Crystal & Space group & System & Theory & Remark & a$_{iso}$(²⁷Al) [MHz] & ²⁷Al dipolar hyperfine coupling b (A$_{∥}$ = a$_{iso}$ + 2b) [MHz] \\
\hline
wurtzite AlN & P6$_{3}$mc & cadmium-on-aluminum substitution (CdAl), charge 0, spin 1/2, about C3v symmetry, nucleus: Al with 4 N at 1.89 to 1.92 Å, 7.14 Å from the atom with the most spin & HSE06 & the isotropic part lacks core polarization & 1.73 & 0.47 \\